DFT results

Al on Zn's site near the interface of amorphous Al2O3 on amorphous InGaZn4O7, 2.3 Å into the amorphous InGaZn4O7 from interface 1
functional: TASK
remark: one site in one model; shallow levels aren't counted
stable charge state q for any E$_F$ in the a-InGaZn$_4$O$_7$ gap: 1 e

missing O atom with F added, near the boundary of amorphous HfO$_2$ on amorphous InGaZn$_4$O$_7$, 1.8 Å into the amorphous InGaZn4O7 from interface 1
functional: HISS
remark: one site in one model; shallow levels aren't counted
stable charge state q for any E$_F$ in the a-InGaZn$_4$O$_7$ gap: 1 e